Simulation summary

Q: What does r²SCAN+rVV10 give for the cubic HfO2(111)/SrIn2P2(0001) interface?
A: The work of separation is 0.851 J/m², the shortest distance across is 2.15 Å and the interface dipole is -0.158 eV.

Q: What does r²SCAN+rVV10 give for an Au(111) coating on Mo2N(001) (anti-anatase structure)?
A: The work of separation is 2.70 J/m², the work of adhesion (at most twice the metal's surface energy) is 2.45 J/m², the contact angle is 0 degrees and the spacing is 2.33 Å.

Task: estimate the r²SCAN+rVV10 result for the VB(111)/Ba4As2O(001) interface (remark: this method failed a lab check: work of separation).
Answer: work of separation 1.05 J/m²

Q: What does r²SCAN+rVV10 give for Fm-3m Pd(100) on Fm-3m TiC(100)?
A: The work of separation is 3.18 J/m², the shortest distance across is 2.14 Å and the contact potential is 0.580 eV.

Task: estimate the r²SCAN+rVV10 result for the TiSi2(021) [Cmcm]/LaBr3(10-10) interface (remark: this method failed a lab check: work of separation).
Answer: work of separation 0.229 J/m²

Q: What does r²SCAN+rVV10 give for Mo(110) on MgF2(100) (rutile structure) (remark: this method failed a lab check: a work of adhesion's change between two substrates)?
A: The work of separation is 0.660 J/m², the work of adhesion (at most twice the metal's surface energy) is 0.655 J/m² and the contact angle is 144 degrees.

Task: estimate the r²SCAN+rVV10 result for the hexagonal C(0001)/TiO2(110) [P4_2/mnm] interface (remark: this method failed a lab check: work of separation).
Answer: work of separation 0.327 J/m²

Task: estimate the r²SCAN+rVV10 result for the Ti(0001)/Y3Ge4(001) interface.
Answer: work of separation 3.23 J/m², shortest distance across 2.51 Å and contact potential 0.378 eV

Task: estimate the r²SCAN+rVV10 result for the Ba3As2O8(0001)/BaZrN2(001) interface.
Answer: work of separation 0.634 J/m², shortest distance across 2.82 Å and interface dipole -0.336 eV

Task: estimate the r²SCAN+rVV10 result for the Cu(100)/Sc2O2S(0001) interface (remark: this method failed a lab check: work of separation).
Answer: work of separation 0.891 J/m²

Task: estimate the r²SCAN+rVV10 result for the SrCO3(001)/Al4C3(0001) interface.
Answer: work of separation 0.603 J/m², shortest distance across 1.93 Å and interface dipole -2.30 eV

Task: estimate the r²SCAN+rVV10 result for the cubic LaAlO3(110)/Bi2Te3(0001) interface.
Answer: work of separation 0.372 J/m², shortest distance across 3.17 Å and interface dipole 0.0677 eV

Task: estimate the r²SCAN+rVV10 result for the Ag(111)/BiGaO3(100) interface (remark: this method failed a lab check: work of separation).
Answer: work of separation 0.749 J/m²

Q: What does r²SCAN+rVV10 give for the Co2MnGa(100)/LaSF(101) interface, coincidence cell 2 (remark: this method failed a lab check: work of separation)?
A: The work of separation is 1.88 J/m².

Q: What does r²SCAN+rVV10 give for Fm-3m LaS(100) on Fm-3m Cu(110), fit 4?
A: The work of separation is 1.66 J/m², the shortest distance across is 2.42 Å and the contact potential is -2.46 eV.

Q: What does r²SCAN+rVV10 give for the Ta(110)/RbTmS2(10-14) interface (remark: this method failed a lab check: work of separation)?
A: The work of separation is 1.27 J/m².